{"formula": "ordered Zr0.5Ti0.5O2", "sg": "P2/c", "case": "under biaxial strain of -3% in the (010) plane", "xc": "DFT (r2SCAN)", "lattice parameter a [Å]": 4.760, "length of lattice vector b [Å]": 5.375, "c-axis lattice parameter [Å]": 4.901, "density ρ [g/cm3]": 5.424, "mean nearest-neighbour (NN) spacing [Å]": 1.903, "shortest O–neighbor distance in the first coordination shell [Å]": 1.836, "measured": "unstrained Zr0.5Ti0.5O2 (orthorhombic, Pbcn): density 5.15 g/cm³ (theoretical density from unit cell)"}
{"formula": "Mo2Ru7Co3", "sg": "Pm", "case": "sheared by +4.5% between the [100] and [010] axes", "xc": "DFT (r2SCAN)", "magnetization M [Bohr magnetons per atom]": 0.3}
{"formula": "ScMn2Al5", "sg": "I4/mmm", "case": "+1.6% biaxial strain in the (001) plane", "xc": "TM", "magnetization M [Bohr magnetons per atom]": 0.0}
{"formula": "Li6PO5Br", "sg": "F-43m", "case": "under biaxial strain of +1% in the (001) plane", "xc": "HSE06+BSE", "binding energy E_bind of the lowest momentum-direct exciton [eV]": 0.850, "energy of the first bright exciton [eV]": 6.159, "index of refraction at 589 nm (excitons included)": 1.773}
{"formula": "TiPd4Ge3", "sg": "I4/mmm", "xc": "DFT (r2SCAN)", "bulk modulus [GPa]": 146}
{"formula": "C6Br6", "sg": "P21/c", "case": "under biaxial strain of +0.75% in the (100) plane", "xc": "HSE06+D3", "conduction-band effective mass [m₀]": 0.61}
{"formula": "ordered MgZr0.75Ti0.25O3", "sg": "P4/mmm", "case": "pressure: 2 GPa", "xc": "DFT (r2SCAN)", "calculated band gap [eV]": 0.9}
{"formula": "ordered Zr0.5Ti0.5N", "sg": "P3m1", "xc": "PET-OMat-S (machine-learned potential)", "volume [Å^3/atom]": 11}
{"formula": "Ir3Si", "sg": "I4/mcm", "xc": "DFT-PBEsol", "electronic density of states near the Fermi level (within about 0.2 eV) [states/eV per atom]": 0.556}
{"formula": "ordered Ru2Si0.5Ge0.5", "sg": "Pmc21", "xc": "DFT-PBEsol", "volume [Å^3/atom]": 13}
{"formula": "CsCaSbCl6", "sg": "P312", "case": "under biaxial strain of +1% in the (0001) plane", "xc": "DD-r2SCANH", "calculated Eg^dir [eV]": 5.982, "median of the optical transition energies [eV]": 10.76}
{"formula": "In2BiTe", "sg": "P4/mmm", "case": "with the lattice vectors of In2BiSe", "xc": "optB86b-vdW", "electronic density of states near the Fermi level (within about 0.2 eV) [states/eV per atom]": 0.356, "Fermi-surface average of vF [10⁵ m/s]": 9.937}
{"formula": "cubic perovskite BaZrO3", "case": "under biaxial strain of -1% in the (110) plane", "xc": "DFT (r2SCAN)", "lowest Γ-point phonon frequency excluding acoustic modes (imaginary reported as negative) [cm⁻¹]": 100.8, "one-third of the trace of the high-frequency dielectric tensor": 4.486, "direction-averaged n(0)": 2.118, "measured": "unstrained BaZrO3 (Pm-3m): electronic permittivity 4"}
{"formula": "ordered In0.75Ga0.25P0.75As0.25", "sg": "Cm", "xc": "DFT (r2SCAN)", "optical absorption threshold at 10 per micron [eV]": 2.196, "reflectance at 589 nm [%]": 34.44, "589 nm refractive index": 3.803, "Im(ñ) at 589 nm": 0.369, "193 nm refractive index": 1.356, "Im(ñ) at 193 nm": 2.633}
{"formula": "Fe2CoPt", "sg": "I4/mmm", "xc": "LDA+SOC", "magnetization M [Bohr magnetons per atom]": 1.6}
{"formula": "RuSi2", "sg": "Pnnm", "case": "on the lattice of CoSi2", "xc": "vdW-DF-C09", "electronic density of states near the Fermi level (within about 0.4 eV) [states/eV per atom]": 0.531}